Simulation summary

r2SCAN on HSE06 geometries gives the W-La pair (W$_{Hf}$–La$_{Zr}$) in HfZrO$_4$ (Pc) (polar orthorhombic phase, Hf and Zr in alternate (001) planes, charge 0, spin 1/2, about C1 symmetry, nucleus: Zr with 7 O at 2.03 to 2.26 Å, 3.48 Å from the atom with the most spin) (remark: hardly checked against measurements for such a metal; the isotropic part lacks core polarization; in a test radical the isotropic part was over 25% off the all-electron value) an axial ⁹¹Zr hyperfine coupling b (A∥ = a + 2b) of -0.36 MHz.

r2SCAN on HSE06 geometries gives the Ti-N pair (Ti$_{Zr}$–N$_{O}$) in baddeleyite (ZrO$_2$) (charge +2, spin 1/2, on the O site with 3 Zr at a mean 2.09 Å, about C1 symmetry, nucleus: Zr with 7 O at 2.02 to 2.29 Å, 3.07 Å from the atom with the most spin) (remark: hardly checked against measurements for such a metal; the isotropic part lacks core polarization; in a test radical the isotropic part was over 25% off the all-electron value) an axial ⁹¹Zr hyperfine coupling b (A∥ = a + 2b) of -3.08 MHz.